Relaxed structures from a DFT study of gaseous TiCl3(hmds); name: (bis(trimethylsilyl)amido)trichlorotitanium

They can include metastable forms and fragments. An ion may have rearranged or come apart. Learned potentials proposed many of the starting structures.

The neutral form of TiCl3(hmds) (6 C, 3 Cl, 18 H, 1 N, 2 Si and 1 Ti atoms, singlet), relaxed in ωB97X-D3(BJ):
31
pbc="F F F"
Ti -1.034 -1.127 -1.98
Cl 0.562 -2.462 -2.705
Cl -1.434 0.274 -3.613
Cl -2.931 -2.163 -1.575
C -1.615 2.459 -0.894
Si -0.059 1.492 -0.552
C 1.297 1.771 -1.803
C 0.568 2.1 1.103
N -0.433 -0.251 -0.519
Si 0.114 -1.294 0.815
C -0.534 -3.037 0.625
C -0.56 -0.684 2.448
C 1.979 -1.338 0.775
H -1.397 3.537 -0.808
H -2.381 2.212 -0.142
H -2.037 2.275 -1.89
H 1.002 1.477 -2.819
H 1.58 2.836 -1.822
H 2.19 1.189 -1.524
H 0.892 3.143 0.945
H -0.222 2.113 1.867
H 1.432 1.546 1.495
H -0.311 -3.528 -0.331
H -0.029 -3.622 1.413
H -1.616 -3.093 0.806
H 0.035 0.12 2.901
H -1.597 -0.33 2.335
H -0.574 -1.53 3.154
H 2.318 -1.777 -0.176
H 2.362 -1.965 1.596
H 2.432 -0.341 0.872

The cation of TiCl3(hmds) (6 C, 3 Cl, 18 H, 1 N, 2 Si and 1 Ti atoms, charge +1, doublet), relaxed in ωB97X-D3(BJ):
31
pbc="F F F"
Ti -1.022 -1.12 -2.143
Cl 0.574 -2.424 -2.729
Cl -1.389 0.253 -3.743
Cl -2.868 -2.079 -1.655
C -1.656 2.363 -0.87
Si -0.026 1.555 -0.489
C 1.303 1.694 -1.787
C 0.6 2.173 1.142
N -0.372 -0.241 -0.488
Si 0.116 -1.341 0.891
C -0.567 -3.049 0.656
C -0.558 -0.626 2.468
C 1.973 -1.321 0.725
H -1.498 3.453 -0.812
H -2.406 2.101 -0.108
H -2.06 2.133 -1.863
H 0.992 1.374 -2.79
H 1.587 2.759 -1.847
H 2.198 1.127 -1.492
H 0.912 3.218 0.968
H -0.181 2.194 1.914
H 1.477 1.637 1.528
H -0.325 -3.53 -0.301
H -0.102 -3.663 1.447
H -1.654 -3.086 0.814
H 0.092 0.136 2.916
H -1.565 -0.203 2.333
H -0.65 -1.458 3.186
H 2.292 -1.748 -0.237
H 2.375 -1.96 1.529
H 2.41 -0.32 0.837

The anion of TiCl3(hmds) (6 C, 3 Cl, 18 H, 1 N, 2 Si and 1 Ti atoms, charge -1, doublet), relaxed in ωB97X-D3(BJ):
31
pbc="F F F"
Ti -1.047 -1.73 -1.554
Cl 0.812 -3.051 -1.942
Cl -1.648 -1.055 -3.675
Cl -2.972 -2.668 -0.699
C -1.873 1.896 -1.513
Si -0.23 1.212 -0.924
C 1.016 1.229 -2.328
C 0.399 2.45 0.356
N -0.415 -0.382 -0.302
Si 0.269 -0.957 1.168
C -0.234 -2.729 1.526
C -0.307 0.028 2.67
C 2.147 -0.9 1.095
H -1.752 2.925 -1.894
H -2.593 1.92 -0.678
H -2.299 1.278 -2.317
H 0.694 0.566 -3.146
H 1.145 2.246 -2.737
H 1.995 0.871 -1.968
H 0.577 3.412 -0.154
H -0.344 2.625 1.15
H 1.343 2.141 0.829
H 0.025 -3.422 0.712
H 0.303 -3.059 2.432
H -1.315 -2.809 1.711
H 0.144 1.028 2.731
H -1.403 0.142 2.648
H -0.043 -0.52 3.591
H 2.49 -1.539 0.265
H 2.598 -1.271 2.031
H 2.521 0.121 0.916

The neutral form of TiCl2(hmds) (6 C, 2 Cl, 18 H, 1 N, 2 Si and 1 Ti atoms, doublet), relaxed in ωB97X-D3(BJ):
30
pbc="F F F"
Ti 0.379 0.562 1.899
Cl -1.27 0.573 3.474
Cl 2.482 1.208 2.5
C -0.439 2.753 0.78
Si -0.439 1.489 -0.645
C -2.158 1.411 -1.355
C 0.812 2.005 -1.924
N 0.017 0.038 0.134
Si 0.33 -1.641 0.132
C 0.971 -1.953 1.9
C 1.673 -2.119 -1.065
C -1.222 -2.632 -0.141
H 0.45 2.797 1.444
H -1.35 2.72 1.394
H -0.407 3.74 0.292
H -2.469 2.386 -1.763
H -2.882 1.111 -0.582
H -2.206 0.673 -2.173
H 0.884 1.248 -2.722
H 1.808 2.109 -1.466
H 0.542 2.965 -2.392
H 2.034 -1.703 2.032
H 0.389 -1.546 2.754
H 0.867 -3.039 2.055
H 1.931 -3.186 -0.975
H 2.583 -1.526 -0.881
H 1.35 -1.936 -2.102
H -1.978 -2.381 0.621
H -1.026 -3.715 -0.092
H -1.653 -2.41 -1.131

The cation of TiCl2(hmds) (6 C, 2 Cl, 18 H, 1 N, 2 Si and 1 Ti atoms, charge +1, singlet), relaxed in ωB97X-D3(BJ):
30
pbc="F F F"
Ti -0.57 0.956 1.902
Cl -2.699 1.212 2.211
Cl 0.703 2.669 2.273
C 2.096 -1.567 0.474
Si 0.315 -1.272 0.841
C 0.17 -0.927 2.787
C -0.858 -2.635 0.444
N -0.237 0.296 0.304
Si -0.268 1.125 -1.298
C -1.428 2.556 -1.08
C -0.88 -0.144 -2.506
C 1.477 1.658 -1.628
H 2.456 -2.482 0.971
H 2.721 -0.719 0.793
H 2.234 -1.705 -0.611
H 0.544 -1.904 3.131
H -0.831 -0.86 3.268
H 0.87 -0.205 3.263
H -0.552 -3.576 0.929
H -0.875 -2.808 -0.643
H -1.882 -2.388 0.764
H -2.449 2.221 -0.837
H -1.479 3.136 -2.015
H -1.088 3.247 -0.291
H -0.187 -0.998 -2.586
H -1.876 -0.523 -2.227
H -0.961 0.303 -3.509
H 2.162 0.799 -1.705
H 1.527 2.208 -2.582
H 1.845 2.328 -0.836

The anion of TiCl2(hmds) (6 C, 2 Cl, 18 H, 1 N, 2 Si and 1 Ti atoms, charge -1, triplet), relaxed in ωB97X-D3(BJ):
30
pbc="F F F"
Ti 0.45 0.696 2.122
Cl -1.159 0.72 3.903
Cl 2.769 1.314 2.216
C -0.559 2.824 0.721
Si -0.463 1.434 -0.566
C -2.096 1.43 -1.506
C 0.898 1.879 -1.788
N -0.159 0.022 0.281
Si 0.252 -1.6 0.199
C 0.974 -2.063 1.886
C 1.553 -1.986 -1.108
C -1.226 -2.723 -0.127
H 0.334 2.89 1.379
H -1.454 2.733 1.357
H -0.597 3.805 0.219
H -2.294 2.4 -1.994
H -2.93 1.209 -0.821
H -2.088 0.652 -2.288
H 1.002 1.095 -2.556
H 1.859 1.956 -1.253
H 0.703 2.837 -2.299
H 1.958 -1.589 2.046
H 0.302 -1.767 2.716
H 1.114 -3.152 1.985
H 1.859 -3.046 -1.087
H 2.447 -1.363 -0.938
H 1.171 -1.761 -2.118
H -1.989 -2.579 0.655
H -0.941 -3.789 -0.143
H -1.689 -2.477 -1.097
